First-principles data

PET-OMAD-S (machine-learned potential) predicts that In5N2Sb3 (Imm2, #44) ([010] axis strained uniaxially by +0.8%) has an E_strained − E_unstrained of 0.327 meV per atom and a uniaxial stress (tension positive) of 0.581 GPa.
PBEsol gives Pb3Ba (R-3m, #166) ([0001] axis strained uniaxially by +2.25%) (remark: doubtful) an E_strained − E_unstrained of 2.866 meV per atom.
PET-OMat-S (machine-learned potential) gives La12PdAuIn4 (P-62m) (-2.25% biaxial strain in the (0001) plane) an E_strained − E_unstrained of 1.841 meV per atom and a mean in-plane normal stress in the tension-positive convention of -0.443 GPa.
r2SCAN+D3(BJ) predicts that C6Br4O6Ru2 (C2/m, #12) (under +1.2% shear between [100] and [010]) has an E_strained − E_unstrained of 0.044 meV per atom and a stress in shear of 0.060 GPa.